Calculated properties

r2SCAN+rVV10 run on unsupported w-GaN(10-10) film (P6_3mc, 6 cation layers), 2×1 surface cell, no adsorbates (remark: not checked against measurements; the k-mesh can miss a band edge) finished: depth of the bulk conduction band minimum below the mean vacuum level of the two faces = 3.77 eV
r2SCAN+rVV10 run on free-standing (111) slab of nonpolar orthorhombic (Pbcn) HfO2 with 5 cation layers, -3% biaxially strained bare slab, indexed to a 4.9 × 5.7 × 5.2 Å cell (remark: not checked against measurements; it may have no barrier to the lower form; only metastable; the k-mesh can miss a band edge) finished: electron affinity (EA) from the bulk conduction band minimum, higher-vacuum-level face = 2.61 eV, depth of the bulk conduction band minimum below vacuum on the lower-vacuum-level side = 1.87 eV
one-shot HSE06 on r2SCAN+rVV10 orbitals and geometries run on substrate-free ultrathin film of anatase-type TiO2 (parent space group I41/amd, (101) orientation, 6 cation layers), bare 2×1 supercell of 39 Å² with 1 Zr substituting for Ti, dopants in the surface cation layer (remark: not checked against measurements; one-shot gaps come out too wide in this compound; the k-mesh can miss a band edge) finished: electron affinity χ on the dopant side = 4.40 eV, electron affinity E_ea of the film face away from the dopants = 4.25 eV, calculated band gap (counting any surface states) = 4.1 eV
one-shot HSE06 on r2SCAN+rVV10 orbitals and geometries run on a free-standing (110) film of 8 cation layers cut from monoclinic (P21/c) Hf0.5Zr0.5O2, Hf and Zr in alternate planes, with 1 NH3 taken up on each face per 38 Å² cell (remark: not checked against measurements; sensitive to the arrangement of H; the k-mesh can miss a band edge) finished: electron affinity (EA) from the bulk conduction band minimum, higher-vacuum-level face = 0.17 eV, depth of the bulk conduction band minimum below vacuum on the lower-vacuum-level side = 0.00 eV
HSE06 on r2SCAN+rVV10 geometries run on unsupported 6-cation-layer (010) slab cleaved from ferroelectric o-ZrO2 (Pca21), polar axis [001], H2O-covered surfaces (4 H2O/27 Å² each) (remark: not checked against measurements; some molecules are loosely bound and turn easily; sensitive to the arrangement of H; the k-mesh can miss a band edge) finished: depth of the bulk conduction band minimum below the mean vacuum level of the two faces = 3.17 eV
one-shot HSE06 on r2SCAN+rVV10 orbitals and geometries run on 6-cation-layer rutile (P42/mnm) GeO2(110) slab in vacuum, 2×1 surface cell, no adsorbates (remark: not checked against measurements; the k-mesh can miss a band edge) finished: depth of the bulk conduction band minimum below the mean vacuum level of the two faces = 5.71 eV